First-principles data

formula; space group; case; theory; remark; result
Mn1 Pd2 Sn1; Fm-3m; -; AM05; doubtful: it includes the strain energy of another functional's geometry; ΔE_f -0.4 eV/atom
CsAuTeSe2; C2/c; -; HSE06; -; theoretical energy gap 1.2 eV
Cr1 I6 Mn2; C2/m; under biaxial strain of -0.5% in the (001) plane; BEEF-vdW; -; "largest single-site spin moment (m_max) 4.417 μ_B; E_strained − E_unstrained 0.390 meV per atom; mean in-plane stress σ_∥ (positive = tensile) -0.257 GPa"
As1 B4 Bi1 Sb2; Amm2; under biaxial strain of -0.8% in the (001) plane; HSE06; -; atomic volume 17 A^3/atom
Cd1 Li1 Yb1; P-6m2; ε_[11-20] = -1.5%, uniaxial; r2SCAN; -; average strain perpendicular to the loading direction 0.508 %
C11H8BrN3O; P-1; under an applied pressure of 3 GPa; rVV10; -; direction-averaged hole mass m_h (harmonic mean) 1.839 m₀
tetragonal barium molybdate(VI); -; ε_[100] = +1.5%, uniaxial; PBEsol; -; "direction-averaged hole mass m_h (harmonic mean) 2.980 m₀; E_strained − E_unstrained 0.509 meV per atom; uniaxial normal stress (compression negative) 0.762 GPa"
ZrNi6Ge6; P6/mmm; -; MACE-MPA-0 (machine-learned potential); -; "G_VRH 69.58 GPa; polycrystalline Young's modulus (Hill) 180.6 GPa; C11 234.8 GPa; C12 101.3 GPa; C13 86.67 GPa; C33 333.0 GPa"